Task: estimate the HSE12s result for LiCrSe2 in R3m (remark: without LO-TO splitting).
Answer: highest phonon wavenumber at q = 0 (without LO–TO splitting) 412 cm^-1

Task: estimate the GFN1-xTB (tight binding) result for Cu2ZnI2Cl2 in Cmm2.
Answer: hole effective mass mh* harmonically averaged over directions 1.135 m₀, VRH shear modulus G 12.14 GPa, Young's modulus (Voigt–Reuss–Hill average) 32.27 GPa, max. Γ phonon freq. (computed cell) 232.8 cm^-1, mixing energy relative to Cu2ZnI4 and Cu2ZnCl4 in the P-42m structure -21.06 meV per atom and Poisson's ratio (Voigt–Reuss–Hill average) 0.329